Calculated properties

PdPtRhHf in Pmmm by DFT-PBEsol → density of states within about 0.2 eV of the Fermi level 0.739 states/eV per atom, mean Fermi velocity 3.365 10⁵ m/s, shear modulus (Hill average) 115.6 GPa, Young's modulus (Hill average) 298.3 GPa, Drude plasma energy (mean over directions) 4.356 eV, resistivity times mean free path, ρλ (mean over directions) 10.75 10⁻¹⁶ Ω m²
MgRhRuTi in F4̄3m, in the unit cell of TiRuRhIn by r2SCAN-L → density of states within about 0.2 eV of the Fermi level 0.661 states/eV per atom, mean Fermi velocity 4.621 10⁵ m/s